r2SCAN+rVV10 run on Ti_2/1T-HfS2 (monolayer), lowest flat-lying form finished: minimum Ti–Ti distance within the cluster = 3.23 Å, nearest-neighbour distance to surface S = 2.29 Å, net Bader charge of the cluster = 2.39 e, cluster net spin magnetic moment from Hirshfeld analysis = 2.1 Bohr magnetons, adhesion energy relative to the free cluster frozen in its supported geometry (positive = bound) = 6.95 eV
r2SCAN+rVV10 run on coherently strained Cu on Au(111) finished: film strain from lattice mismatch, own FCC (111) reference (+ = tensile, − = compressive) = 15.2 %
transition-state theory on optB88-vdW//r2SCAN+rVV10 run on fluorine-functionalized amorphous HfO2 at a coverage of 6.7 F/nm², RuO4 adsorbed, 1.19 nm² cell, gas at 10 Pa (remark: not checked against measurements; one patch of a glass that a learned potential made; the slab has a lower form) finished: log10 of the fractional coverage of physisorbed or chemisorbed intact molecules in equilibrium with the gas at 250 °C, not counting reactions = -3.4
PBEsol + non-self-consistent spin-orbit coupling on rescaled r2SCAN geometries run on Ag in Fm-3m, free-standing 1.31 nm diameter [100] nanowire, 32 atoms per repeat finished: N(E_F) = 0.342 states/(eV atom)